Calculated properties

We ran HSE06 on InAl3BAs5 (R3m, no. 160) (+0.75% shear, axes [11-20] and [1-100]) and found that its calculated minimum direct energy gap is 0.248 eV.
When Sc3YN2 (P6_3/mmc, no. 194) ((0001) biaxial strain, ε = -1.2%) is calculated with r2SCAN, the density of states N(E) averaged over approximately EF ± 0.4 eV is 0.698 states/eV per atom, the energy relative to the unstrained structure is 4.254 meV/atom and the mean biaxial stress (tension positive) is -3.440 GPa.
When PbS2O8 (C2/m) is calculated with TASK, the energy at which optical absorption first reaches 10 per micrometre is 2.262 eV, the reflectance at 589 nm is 18.78 %, the RI at 589 nm is 2.514, the absorption index k at 589 nm is 0.180, the RI at 193 nm is 1.383 and the absorption index k at 193 nm is 0.560.
We ran SevenNet-0 (machine-learned potential) on CeCo2Al3 (P6/mmm) and found that its c44 is 56.49 GPa, its Poisson's ratio νH in the Hill approximation is 0.331, its speed of sound (longitudinal, polycrystalline) is 5.481 km s⁻¹, its transverse wave speed cT in a polycrystalline solid is 2.757 km s⁻¹ and its Debye characteristic temperature from elastic data is 365.9 K.
When OsTlBr6 (R-3m, no. 166) is calculated with optB88-vdW, the calculated bandgap is 0.40 eV.
When GeSe3 (P2_1/m, no. 11) is calculated with HSE06, the calculated bandgap is 0.24 eV. Measurements on GeSe3 (amorphous) find an optical gap of 2.09 eV (film, PECVD, as-deposited, contains hydrogen, Tauc plot).
We ran mBJ on SrBi2O6 (P-31m, no. 162) (+1% strain applied along the [11-20] axis) and found that its energy at which optical absorption first reaches 10 per micrometre is 3.228 eV, its reflectance at 589 nm is 11.78 %, its RI at 589 nm is 2.045, its absorption index k at 589 nm is 0.000, its RI at 193 nm is 1.956 and its absorption index k at 193 nm is 0.683.
We ran PET-MAD-S 1.6 (machine-learned potential) on In4BAs4Sb (R3m, no. 160) (remark: without LO-TO splitting) and found that its top zone-centre optical mode is 613 1/cm.
When HfRh5 (Cmmm, no. 65) is calculated with PBEsol, the ΔEf is -0.47 eV per atom.
We ran BEEF-vdW on Ag2CuSiO4 (I-4) (remark: doubtful: it includes the strain energy of another functional's geometry) and found that its ΔEf is -1.17 eV per atom.
We ran r2SCAN on CrNi5 (P4/mmm, no. 123) and found that its net magnetization is 0.56 Bohr magnetons per atom.
When Ba2RuHgN (P4/mmm) is calculated with HISS, the calculated bandgap is 0.00 eV.